Formula	Symmetry	Case	Method	Remark	Total magnetic moment per cell [μB]	Maximum local spin moment [μB]
AlScCO	P6_3mc, No. 186	neutral H at an interstitial site (H_i), 32-atom cell	DFT (PBEsol)	doubtful	0.188	0.030